Simulation summary

| compound | symmetry | case | theory | remark | result |
|---|---|---|---|---|---|
| the gas-phase dissociative ionization e⁻ + TaF5(AsH3) → TaF4(AsH3) + F⁺ + 2 e⁻ | - | - | B2GP-PLYP-D3(BJ)//ωB97X-D3(BJ) | not checked against measurements | 0 K thermochemical limit for the reaction 23.58 eV |
| fivefold site on the (01-12) surface of GaF3 | - | reaction Ga* + 3 F* + 2 SiCl4(g) → Ga vacancy + GaFCl2(g) + 2 SiFCl3(g) at a top Ga atom (originally bonded to 5 F), 2.01 nm^2 surface supercell | r2SCAN+rVV10 | this method missed its lab check on which materials etch | overall energy of reaction per atom etched 2.87 eV |
| amorphous Si3N4 with 4.3 NH2 and 4.3 NH per nm² | - | reaction N-H* + Hf(NEtMe)4 → N-Hf(NEtMe)3* + HNEtMe (Hf(NEtMe)4 = tetrakis(ethylmethylamido)hafnium) at a full inhibitor layer of acetic acid (bound by AcOH + NH2* → C2H3O2* + NH3; 4.3 per nm²), less one molecule per cell,, 1.16 nm² cell | rev-vdW-DF2//r2SCAN+rVV10 | not checked against measurements; its edge-sharing tetrahedra may be unusually reactive; one patch of a glass that a learned potential made; the slab has a lower form | ΔE‡ relative to the separated reactants 0.27 eV; transition-state energy difference between the inhibited and uninhibited surfaces (inhibited − uninhibited, each at its best site) 0.85 eV; reaction energy from the separated reactants to the adsorbed products 0.28 eV; overall reaction energy, separated reactants to separated products 0.28 eV |
| clean Ir(111) | - | reaction H2 → H* + H*, simulation cell cross-section 1.02 nm² | RPBE//r2SCAN+rVV10 | not checked against measurements | reaction energy from the separated reactants to the adsorbed products -0.47 eV |
| intermediate in the aqueous cleavage of the Si-O bond of Si(CH(CH3)2)(OH)2-OSiH3 (a cluster model of a low-k film or a silane's monolayer) by acid hydrolysis with H3O⁺ | - | 3 further explicit waters, etchant at 1 mol/L, associative path; at this point: adduct | B3LYP-D4/C-PCM | - | Si–O(leaving group) distance 1.828 Å |
| a-In–Ga–Zn–O with cation ratio In:Ga:Zn = 1:1:2 | - | O atom (bonded to 1 In, 1 Ga and 1 Zn; 2.34 Å from the defect) at interstitial H (charge -1; as H on metal; nearest metals Ga at 1.6 Å, Zn at 1.9 Å, Zn at 2.3 Å, In at 3.0 Å and Zn at 3.2 Å) | HSE06 on r2SCAN geometries | such values missed their lab check; a learned potential made the glass; usually not the lowest form at this charge; includes a lasting rearrangement of the glass | ¹⁷O quadrupole coupling C_Q (eQV_zz/h) 6.45 MHz |
| diamond cubic Si | Fd-3m, #227 | substitutional Pb | DD-RSH-CAM | a further charge may be stable | only stable charge state 0.00 e |
| hydroxylated rutile SnO2(110), with 4.7 terminal OH and 4.7 bridging OH per nm², after replacing 9.3 OH per nm² by Cl | - | reaction OH(surface) + HCl(g) → Cl(surface) + H2O(g), 1.29 nm^2 surface supercell | HSE06//r2SCAN+rVV10 | not checked against measurements; sensitive to the slab's thickness | avg. reaction energy, zero to current coverage 0.04 eV; mean ΔE_rxn from 7.0 nm⁻² up to this coverage 0.52 eV |
| O vacancy near the amorphous Al2O3/amorphous InGaZnO4 interface | - | 2.4 Å into the amorphous InGaZnO4 from interface 1, total charge +1, reaction: H in the O vacancy → the vacancy + H on a nearby anion | r2SCAN + harmonic transition-state theory | one path at one site in one model; the products have a lower arrangement; only H's modes are counted; no tunnelling; not checked against measurements | kH/kD for the reverse reaction at 125 °C 5.3; kH/kD for the reverse reaction at 400 °C 2.8 |
| HfN | Fm-3m, #225 | tungsten atoms randomly occupying hafnium lattice sites, c = 2.9/100 per lattice site, or 6% relative to Hf sites only | DFT (PBEsol) | - | atomic RMSD from ideal lattice sites 0.03 Å; largest principal strain against the perfect crystal at equal volume (in any cell, uncertain by up to 2 points) 0.2 % |
| the gas-phase reaction HfI4 + NH3 → HfI3(NH2) + HI | - | - | CCSD(T)//PBE0-D3(BJ) | not checked against measurements | reaction enthalpy change, ΔH_rxn (298 K) 62.8 kJ mol⁻¹ |
| HfZrO4 | P21 | interstitial B, an ordered alloy, with the pure elements as reservoirs | r2SCAN with HSE06 band edges | a lower state may be missing; not checked against measurements | formation energy ΔEf with the Fermi level at the center of the bandgap 0.46 eV; equilibrium charge state for a mid-gap Fermi level 3 e |